## tetragonal AgAlTe₂ (I-42d), -1.6% (110) biaxial strain
PBEsol results
remark: doubtful
static relative permittivity: 10.8

## tetragonal LiZnNO₄ (I-4)
PBEsol results
static relative permittivity: 7.1

## ZnO2 (Pa-3), +1% biaxial strain in the (110) plane, other dimensions held
r2SCAN results
static relative permittivity: 10.4

## tetragonal Na₃TaS₄ (I-42m)
r2SCAN results
static relative permittivity: 5.6

## trigonal Ba₃Al₃Ge₂SbO₁₄ (P321)
PBEsol results
static relative permittivity: 10.3

## monoclinic SrSnO₃ (C2/m), with the lattice vectors of CaSnO₃
r2SCAN results
static relative permittivity: 10.7
observed: unstrained SrSnO3 (Pnma): static permittivity 12 (ceramic)

## CdIn2Te2Se2 (C2)
r2SCAN results
remark: doubtful
static relative permittivity: 10.9

## rhombohedral KNbO₃ (R-3)
r2SCAN results
static relative permittivity: 11.6
observed: KNbO3 (perovskite, Amm2): static permittivity 700 (298 K)

## Na2SnGeCl6 (R3), -1.5% uniaxial strain along [1-100]
PBEsol results
static relative permittivity: 11.2

## monoclinic Mg₄S₂SeTe (Cm)
r2SCAN results
static relative permittivity: 6.9

## tetragonal CsCuC₂ (P4₂/mmc), uniaxial [110] strain of -0.75%
PBEsol results
static relative permittivity: 7.3

## cubic Be₄Se₃O (P-43m)
r2SCAN results
static relative permittivity: 9.9